DFT results

When the (100) surface plane of orthorhombic MgYAl4 [Immm] (slab thickness = 8.9 Å) is calculated with DFT-LDA, the work function Φ is 4.23 eV. When Ag5PO4Te [P4/nmm] is calculated with hybrid DFT (HSE06), the computed widest band gap in the vicinity of the Fermi level is 1.474 eV and the computed energy gap between occupied and unoccupied states is 1.474 eV. When the (100) surface of V10Mn [C2/m] (13.7 Å film) is calculated with DFT-LDA, the work function Φ is 4.19 eV. We ran r2SCAN+rVV10 on Mo substituting for Nb in Nb3In [Pm-3n] (1 in 24) and found that its substitutional energy is 0.19 eV. We ran WC on the (010) surface plane of alpha-RhBi2 (slab thickness = 3.4 Å) (remark: doubtful: it includes the strain energy of another functional's geometry) and found that its surface energy per unit area is 0.91 J m⁻². When MgGaAlSe2TeS [P1] is calculated with hybrid DFT (HSE06), the computed VBM–CBM gap is 2.90 eV. When Rh3Pt [I4/mmm] is calculated with hybrid DFT (HSE06), the density of states N(E) averaged over approximately EF ± 0.4 eV is 1.070 states/eV per atom. When neutral interstitial C (C_i) in trigonal Ti2C [P-3m1] (27-site supercell, μ_Ti at the Ti-rich limit) is calculated with hybrid DFT (HSE06) (remark: doubtful: it includes the strain energy of another functional's geometry), the defect formation enthalpy ΔHf is 0.32 eV.